- Mo3S5Te, ultrathin sheet: GGA-PBE directional harmonic mean hole mass ⟨1/m_h*⟩⁻¹ 0.677 mₑ
- ilmenite-type manganese titanate, -1.5% biaxial strain parallel to (0001): GGA-PBEsol directional harmonic mean hole mass ⟨1/m_h*⟩⁻¹ 1.968 mₑ, largest on-site spin moment 4.106 μB, strain-induced change in total energy 5.522 meV/atom, mean in-plane stress (negative in compression) -5.255 GPa; vs measured: unstrained MnTiO3 (R-3): ordered moment 4.6 μB (for Mn, neutron diffraction)